{"formula": "Ta3Nb3C2N4", "sg": "Pm", "case": "-1% biaxial strain in the (010) plane", "xc": "PBE", "a [angstrom]": 5.171, "unit-cell parameter b [angstrom]": 5.894, "c lattice constant [angstrom]": 5.247, "crystal density [g/cc]": 10.75, "mean NN distance [angstrom]": 2.088, "shortest bond length from Ta to its first coordination sphere [angstrom]": 2.030}
{"formula": "beta-Sn3N4", "xc": "PBEsol", "remark": "without LO-TO splitting", "top zone-centre optical mode [1/cm]": 758}
{"formula": "BaFe2O4", "sg": "Cm", "xc": "PBE+U", "a [angstrom]": 19.31, "unit-cell parameter b [angstrom]": 8.543, "c lattice constant [angstrom]": 5.475, "cell angle beta (conventional cell) [degrees]": 90.00}
{"formula": "CoCr2O4", "sg": "F-43m", "xc": "PBEsol", "maximum local spin moment [Bohr magnetons]": 2.671}